DFT results

Q: What does DFT-PBEsol give for diffusion of the pair of substitutional Ag and a vacancy on Ni sites along the Σ3 (111)[1-10] symmetric tilt grain boundary in CsCl-type NiAl (remark: not checked against measurements)?
A: The ΔE_seg (reference: same defect in bulk NiAl, negative = segregation favored) is -0.87 eV.